First-principles data

ordered Ga0.75Al0.25P (P-43m), point defect La_{Al}, ordered alloy by DD-RSH-CAM → nearest-neighbour La–P distance, charge state +1 2.71 Å, off-center distance of the La dopant, charge state +1 0.64 Å, nearest-neighbour La–P distance, charge state 0 2.75 Å, off-center distance of the La dopant, charge state 0 0.10 Å